We ran strained cells' stresses (r2SCAN) on cubic Ba2ZnTeO6 (Fm-3m) (temperature: 300, bands: hse06, carriers: electrons, doping: 19) and found that its AMSET input longitudinal modulus is 213 GPa.
We ran strained cells' stresses (r2SCAN+rVV10) on rhombohedral LiZr2RhIrCuSn2 (R3m) and found that its AMSET input longitudinal modulus is 227 GPa.
We ran strained cells' stresses (r2SCAN) on cubic Ru2HfSi (Fm-3m) (temperature: 900, bands: hse06, carriers: holes, doping: 19) and found that its AMSET input longitudinal modulus is 409 GPa.
We ran strained cells' stresses (r2SCAN) on cubic Ag2MoO4 (Fd-3m) (temperature: 900, bands: hse06, carriers: electrons, doping: 19) and found that its AMSET input longitudinal modulus is 99 GPa.
We ran strained cells' stresses (r2SCAN+rVV10) on CsKIn2Sb8 (P2) (temperature: 600, bands: hse06, carriers: electrons, doping: 19) and found that its AMSET input longitudinal modulus is 30 GPa.
When monoclinic ordered Hg0.25Zn0.75Sb2 (P21) (temperature: 600, bands: hse06, carriers: holes, doping: 19) is calculated with strained cells' stresses (r2SCAN+rVV10), the AMSET input longitudinal modulus is 75 GPa.
We ran strained cells' stresses (r2SCAN+rVV10) on orthorhombic Pb2HfSe4 (Pbam) (temperature: 900, bands: hse06, carriers: electrons, doping: 19) and found that its AMSET input longitudinal modulus is 60 GPa.
We ran strained cells' stresses (r2SCAN) on orthorhombic BaCuScS3 (Cmcm) and found that its AMSET input longitudinal modulus is 116 GPa.
When GeSbTe (P3m1) (temperature: 900, bands: hse06, carriers: electrons, doping: 19) is calculated with strained cells' stresses (r2SCAN+rVV10), the AMSET input longitudinal modulus is 67 GPa.
When tetragonal AgGa5S8 (P-42m) is calculated with strained cells' stresses (r2SCAN), the AMSET input longitudinal modulus is 75 GPa.
We ran strained cells' stresses (r2SCAN) on monoclinic BaLaThAu3Bi4 (Cc) (temperature: 300, bands: hse06, carriers: holes, doping: 19) and found that its AMSET input longitudinal modulus is 108 GPa.
We ran strained cells' stresses (r2SCAN+rVV10) on cubic Lu3Au3Bi2Sb2 (I213) (temperature: 600, bands: hse06, carriers: holes, doping: 19) and found that its AMSET input longitudinal modulus is 144 GPa.
When tetragonal Ag3Sn4SiP6 (I-42m) (temperature: 900, bands: hse06, carriers: electrons, doping: 19) is calculated with strained cells' stresses (r2SCAN), the AMSET input longitudinal modulus is 107 GPa.
We ran strained cells' stresses (r2SCAN) on trigonal CsSnSb (P3m1) (temperature: 600, bands: hse06, carriers: holes, doping: 19) and found that its AMSET input longitudinal modulus is 39 GPa.
When tetragonal Ba4PtP2 (I-42d) (temperature: 600, bands: hse06, carriers: electrons, doping: 19) is calculated with strained cells' stresses (r2SCAN+rVV10), the AMSET input longitudinal modulus is 64 GPa.
When rhombohedral Sb2TeS2 (R3m) (temperature: 900, bands: hse06, carriers: holes, doping: 19) is calculated with strained cells' stresses (r2SCAN+rVV10), the AMSET input longitudinal modulus is 64 GPa.
We ran strained cells' stresses (r2SCAN) on orthorhombic TlIn3S3 (Pnnm) (temperature: 600, bands: hse06, carriers: electrons, doping: 19) and found that its AMSET input longitudinal modulus is 54 GPa.
When trigonal ordered Cd0.5Zn0.5O (P3m1) is calculated with strained cells' stresses (r2SCAN), the AMSET input longitudinal modulus is 153 GPa.
When orthorhombic Sb2TeSe2 (Pnma) (temperature: 600, bands: hse06, carriers: electrons, doping: 19) is calculated with strained cells' stresses (r2SCAN+rVV10), the AMSET input longitudinal modulus is 45 GPa.
We ran strained cells' stresses (r2SCAN+U) on orthorhombic CsCuO (Pnma) (temperature: 600, bands: hse06, carriers: holes, doping: 19) and found that its AMSET input longitudinal modulus is 36 GPa.
When antiperovskite Li3HTe (temperature: 900, bands: hse06, carriers: holes, doping: 19) is calculated with strained cells' stresses (r2SCAN), the AMSET input longitudinal modulus is 79 GPa.
When orthorhombic ZnSb2 (Pna21) (temperature: 600, bands: hse06, carriers: electrons, doping: 19) is calculated with strained cells' stresses (r2SCAN), the AMSET input longitudinal modulus is 77 GPa.
When chalcopyrite BeSnAs2 (I-42d) (temperature: 600, bands: hse06, carriers: electrons, doping: 19) is calculated with strained cells' stresses (r2SCAN+rVV10), the AMSET input longitudinal modulus is 132 GPa.
When rhombohedral Ge3Ir2Te3 (R-3) (temperature: 300, bands: hse06, carriers: holes, doping: 19) is calculated with strained cells' stresses (r2SCAN+rVV10), the AMSET input longitudinal modulus is 205 GPa.